[PBEsol] Co2 O7 Si1 W1 (Cm, no. 8): mean distance from the Si site to its 5 nearest neighbours = 1.848 Å